DFT results

When a (1 0 0)-oriented surface of tetragonal NH4ZnF3 (space group P-4m2) is calculated with r2SCAN+rVV10, the surface energy is 0.57 J/m2.
When a (3 3 1)-oriented surface of cubic TaCoZn2 (space group Fm-3m) is calculated with r2SCAN meta-GGA (remark: perhaps lowered by a distortion), the surface energy is 1.19 J/m2.
When Ta (Im-3m) is measured, the mean surface energy is 2.5 J/m² (solid-vapor, at the melting point). When the (301) surface of β-Ta (space group P42/mnm) is calculated with r2SCAN meta-GGA, the surface energy is 2.85 J/m2.
When a (0 0 1)-oriented surface of orthorhombic Rb2Zn5Sb4 (space group Cmcm) (alternate slab termination) is calculated with r2SCAN meta-GGA, the surface energy is 0.49 J/m2.